| compound | symmetry | functional | remark | formation energy [eV atom⁻¹] |
|---|---|---|---|---|
| PbCaTi₂O₆ | P4/mmm | DFT (LDA) | - | -3.0 |
| MoWO₆ | P4mm | DFT-r2SCAN | - | -2.2 |
| BeZn2SSe2 | P3m1 | r2SCAN+D3(BJ) | doubtful: it includes the strain energy of another functional's geometry | -0.9 |
| Nb₂WRuO₈ | Cmm2 | vdW-DF-cx | doubtful: it includes the strain energy of another functional's geometry | -2.3 |
| ZrVSe₄ | Pc | SCAN | doubtful: it includes the strain energy of another functional's geometry | -1.0 |
| LaCo3Si2 | P6/mmm | SevenNet-l3i5 (machine-learned potential) | - | -0.7 |
| cubic Mo₄GaS₈ | - | rev-vdW-DF2 | doubtful: it includes the strain energy of another functional's geometry | -0.9 |
| CdBe2Ge2 | P4/nmm | DFT (LDA) | - | 0.3 |
| In₄Se₃S | P3m1 | rev-vdW-DF2 | - | -0.5 |
| NbWMo₂S₈ | Imm2 | vdW-DF | - | -1.1 |
| Cd4ZnSe4Te | R3m | DFT-PBE | - | -0.6 |
| LiAu2Sb2 | I4/mmm | DFT-PBE | - | -0.1 |